Simulation summary

crystal & case & theory & remark & surface-normal component of the infrared intensity per cell [km/mol] \\
\hline
alpha-cristobalite SiO2 (101) surface carrying 4.9 × 10¹⁴ single silanols/cm² & band of the O-H stretch of hydrogen-bonded OH bonded to Si (the higher in wavenumber of 2 such; one mode per cell) at the reacting site after the step O-Ru(C5H5)(CO)2* + H2O → O-Ru(OH)(CO)2* + CpH (earlier: RuCpEt(CO)2 binds at O-H and loses Et as C2H6), 1.6 nm² cell & r2SCAN+rVV10 & not checked against measurements; the product may have lower forms & 0.1 \\